Computed values

formula; space group; system; functional; calculated band gap E_g [eV]; expt.
RhAsTe(100) surface; #29; 9.2 Å film; HSE06; 0.4; -
NiIr2Si2; #12; -; HISS; 0.0; -
Sc5Sb4S(110) surface; #139; 11.4 Å film; HSE03; 0.0; -
chalcopyrite copper gallium telluride(110) surface; -; 4.2 Å film; HSE06; 2.0; bulk CuGaTe2 (chalcopyrite, I-42d): band gap 1.24 eV (direct)
ordered Hg0.4Zn0.6S(100) surface; #44; 7.8 Å film; HISS+SOC; 3.0; -
Sr8N4O; F-43m; (001) surface, 5.4 Å film; LDA; 0.0; -
Zr3NbS8; #166; isolated sheet, 2 layers; HSE06; 0.0; -
copper zinc germanium selenide (Cu2ZnGeSe4); #42; -; HSE06; 0.9; Cu2ZnGeSe4 (phase not stated): band gap 1.6 eV (direct)